rev-vdW-DF2 gives SiF adsorbed on the O-precovered (12.9 nm⁻²), Si-terminated (112) surface of tetragonal WSi₂ (A = 1.24 nm²) (remark: the surface itself rearranges; the layer rearranges into a higher form than its reference, and a lower one may exist; may include a further rebuilding of the surface) a shortest adsorbate-surface Si-Si bond length of 2.35 angstrom and an intra-adsorbate F–Si bond length of 1.63 angstrom.